Simulation summary

At the HSE06+D3 level, ZrSnPtS6 (space group P3m1, #156) shows an a-axis length of 3.605 Å, a lattice parameter c of 17.30 Å, a ρ of 5.095 g/cm3, a mean nearest-neighbour distance of 2.493 Å, a minimum first-shell distance around Sn of 2.545 Å and a maximum first-shell Sn–neighbour separation r_max of 2.546 Å.